Simulation summary

* monoclinic HfO2 (P21/c), Zr on Hf's site next to interstitial Cu, charge 0, spin 1/2, about C1 symmetry, nucleus: Hf with 7 O at 2.07 to 2.27 Å and 1 Cu at 2.72 Å, 3.39 Å from the atom with the most spin: DD-PBE0 on HSE06 geometries (remark: hardly checked against measurements for such a metal; this charge is never the stable one; the isotropic part lacks core polarization) isotropic component of the ¹⁷⁷Hf hyperfine tensor -8.41 MHz, dipolar ¹⁷⁷Hf hyperfine coupling constant T (A∥ = a_iso + 2T) 2.70 MHz
* HfO4Si (No. 141), defect pair of a silicon-site vacancy and a titanium substitutional on hafnium, charge -3, spin 1/2, about Cs symmetry, nucleus: Hf with 8 O at 1.97 to 2.40 Å, 2.12 Å from the atom with the most spin: HSE06 (remark: the isotropic part lacks core polarization) isotropic component of the ¹⁷⁷Hf hyperfine tensor 0.23 MHz, dipolar ¹⁷⁷Hf hyperfine coupling constant T (A∥ = a_iso + 2T) 1.46 MHz
* ordered Hf0.5Zr0.5O2 (No. 7), defect pair of an yttrium substitutional on hafnium and a scandium substitutional on hafnium, polar orthorhombic phase, Hf and Zr in alternate (001) planes, charge -1, spin 1/2, about C1 symmetry, nucleus: Hf with 7 O at 2.08 to 2.23 Å, 3.58 Å from the atom with the most spin: r2SCAN on HSE06 geometries (remark: this charge is never the stable one; the isotropic part lacks core polarization) isotropic component of the ¹⁷⁷Hf hyperfine tensor -14.1 MHz, dipolar ¹⁷⁷Hf hyperfine coupling constant T (A∥ = a_iso + 2T) -0.24 MHz